With HSE06, we obtain for O vacancy in low-density a-InGaZnO$_{4}$ (density 5.24 g/cm³) (Fermi energy at E$_{C}$, chemical potential set by ½O$_{2}$) (remark: a learned potential made the glass; not checked against measurements) a σ$_{Ef}$ at the most stable site, over samples, q = +2 of 0.28 eV.